Calculated properties

a-TiO2 with an OH site density of 4.1 sites/nm², reaction O-[C3H9Si]* + Ru(EtCp)2 → O-Ru(EtCp)* + [C3H9Si]EtCp (Ru(EtCp)2 = bis(ethylcyclopentadienyl)ruthenium) at a full inhibitor layer of (dimethylamino)trimethylsilane (bound by SiMe3(NMe2) + H* → SiC3H9* + C2H7N; 3.4 per nm²), 1.46 nm² cell, gas at 10 Pa by transition-state theory on rev-vdW-DF2//r2SCAN+rVV10 (remark: not checked against measurements; one patch of a glass that a learned potential made; with estimated vibrations) -> Arrhenius activation energy of desorption of the gaseous product (250 °C) 0.79 eV, log10 of the rate constant of desorption of the gaseous product in s⁻¹ (250 °C) 10.5